DFT results

[r2SCAN molecular dynamics] amorphous HfO2 slab, bare before O was replaced by 2 F at 10.0 per nm², recoil ejection of HfF from the surface, Hf at z_top − 3.97 Å (z_top = highest atom), HfF kicked as one unit along the outward normal with its shared ligands, bonded to the surface via 5 Hf-O, 2 Hf-F and 1 F-Hf, A = 1.19 nm², T = 0 K, 21.07 eV recoil, single trajectory, fragment = kicked atoms + ligands that went with them − any that came off (remark: may be off, as the trajectory didn't conserve energy well; a learned potential made the glass): kinetic energy of the departing fragment along the surface normal at t = 109.79 fs = 6.20 eV, kinetic energy of the departing fragment along the surface normal at t = 130.51 fs = 5.21 eV, kinetic energy of the departing fragment along the surface normal at t = 154.87 fs = 2.74 eV, kinetic energy of the departing fragment along the surface normal at t = 191.81 fs = 1.11 eV, kinetic energy of the departing fragment along the surface normal at t = 239.66 fs = 1.15 eV, kinetic energy of the departing fragment along the surface normal at t = 298.92 fs = 0.55 eV